DFT results

We ran r²SCAN on orthorhombic N3S4Cl (Cmcm, orthorhombic) and found that its enthalpy of formation is 0.36 eV per atom.
When hexagonal Mg2NiSi (P63/mmc, hexagonal) is calculated with r²SCAN, the enthalpy of formation is -0.16 eV per atom.
We ran r²SCAN on Sr2YRuO6 (P21/c) and found that its enthalpy of formation is -2.73 eV per atom.
We ran r²SCAN+D4 on monoclinic C6HO6N3Br2 (C2, monoclinic) and found that its enthalpy of formation is 0.00 eV per atom.
We ran r²SCAN+U on monoclinic vanadium(III) oxyfluoride (Cm, monoclinic) and found that its enthalpy of formation is -2.84 eV per atom.
We ran r²SCAN+U on rhombohedral AgNiMn3O8 (R-3m, rhombohedral) and found that its enthalpy of formation is -1.47 eV per atom.
When monoclinic VTcBr2Cl4 (Cm, monoclinic) is calculated with r²SCAN+U+rVV10, the enthalpy of formation is -1.10 eV per atom.
We ran HSE06 on CoFe3O6 (P-1) and found that its enthalpy of formation is -1.61 eV per atom.